Calculated properties

formula & symmetry & theory & phonon energy ħω below which 50% of the resistivity ρ(77 K) arises [meV] \\
\hline
tetragonal SrCoB & P4/nmm & r2SCAN & 14 \\